{"formula": "BaCuO2", "sg": "Cmcm", "xc": "r2SCAN+U", "lead of parallel spins over the best other order [meV per magnetic atom]": -164}
{"formula": "tetragonal Au₅ZrSc₄", "sg": "P4/m, No. 83", "xc": "r2SCAN", "lead of parallel spins over the best other order [meV per magnetic atom]": -5}
{"formula": "rhombohedral YTb₄N₃", "sg": "R3̄m, No. 166", "xc": "r2SCAN", "remark": "4f moments left out", "lead of parallel spins over the best other order [meV per magnetic atom]": -8}
{"formula": "rhombohedral Al₃MnSb₃Se", "sg": "R3m, No. 160", "xc": "HSE06", "lead of parallel spins over the best other order [meV per magnetic atom]": -22}